Formula, Space group, Method, Remark, Formation energy [eV per atom], observed
Pd2Au8InSn, P-1, HSE06, -, -0.2, -
Y3Ru2In, P4/mmm, SevenNet-l3i5 (machine-learned potential), -, -0.4, -
Ge3PbC4, Pm, PBEsol, -, 0.9, -
BaNiSn3, I4mm, r2SCAN, -, -0.5, -
SiO2, I-4, MACE-MPA-0+D3(BJ) (machine-learned potential), doubtful, -3.0, "SiO2 (cristobalite): formation enthalpy -909.5 kJ/mol, or -3.142 eV/atom (298 K, marked uncertain)"
Ba4SSe3, P4/mmm, r2SCAN, -, -2.4, -
Ti3W2, R-3m, HSE06, -, 0.0, -
B6NP5, P3m1, rev-vdW-DF2, doubtful: it includes the strain energy of another functional's geometry, -0.4, -
LaCuAl, Imm2, rVV10, doubtful: it includes the strain energy of another functional's geometry, -0.4, -
Mo8SiGe3, P422, r2SCAN, -, 0.0, -
Cd7S3SeTe3, R3m, PBEsol, -, -0.5, -
LaPd5Sn2, I4/mmm, PBEsol, -, -0.6, -
La2AsSe, P4/mmm, N12, -, -1.7, -
CoPdAg2In, P3m1, LDA, doubtful: it includes the strain energy of another functional's geometry, 0.3, -
InGa3Al2P6, C222, r2SCAN, -, -0.6, -
MgPdZn2, P4/mmm, SevenNet-0 (machine-learned potential), -, -0.4, -